Simulation summary

HSE06 predicts that MgCoSiO4 olivine has a theoretical E_g (direct) of 4.53 eV.

HSE06 predicts that Sn(CH3)2(SCN)2 (space group #59) has a theoretical E_g (direct) of 4.99 eV, a bandgap calculated with spin–orbit coupling (SOC) of 4.93 eV and a theoretical min. direct gap (incl. SOC) of 4.98 eV.

r²SCAN predicts that Ba2Ag2SeSF2 (space group #99) has a theoretical E_g (direct) of 1.81 eV.

HSE06 predicts that CsBe2GaF8 (space group #166) has a theoretical E_g (direct) of 8.51 eV and a bandgap calculated with spin–orbit coupling (SOC) of 8.33 eV.